First-principles data

C$_{18}$H$_{14}$AuCl$_2$PS (P$\bar{1}$, #2) was studied in HSE, where its calculated band gap equals 3.5 eV.
Within r²SCAN, ZrRu$_3$B$_2$ (P6/mmm, #191) is found to have a resistivity times mean free path along worst axis of 11.8 ×10⁻¹⁶ Ω m².
Within r²SCAN, UPuNiPt (F$\bar{4}$3m, #216) is found to have a volume of 18 Å³/atom.
MnNiPdGa (F$\bar{4}$3m, #216) was studied in r²SCAN, where its reflectance (450 nm) equals 45 %, its reflectance (550 nm) equals 45 %, its reflectance (633 nm) equals 48 % and its reflectance (650 nm) equals 49 %.
CaCo2O4 (Pnma) was studied in r2SCAN+U, where its bulk modulus equals 216 GPa.
Zn2Ga4Al5 (P-1) was studied in r²SCAN (remark: metallic, and in good metals electrons carry most of the heat), where its bulk over shear modulus equals 3.95, its longitudinal sound speed equals 4.38 km/s, its transverse sound speed equals 1.90 km/s, its mean sound speed equals 2.15 km/s, its Debye temperature equals 250 K and its minimum lattice thermal conductivity equals 0.70 W/(m K).
Within r2SCAN+rVV10, Na(NH$_3$)$_2$NH$_2$ (C222$_1$, #20) is found to have a volume of 8 Å³/atom.
C6H3CsN2O6 (P-1) was studied in HSE, where its calculated least direct gap equals 2.42 eV and its calculated band gap with spin-orbit coupling equals 2.31 eV.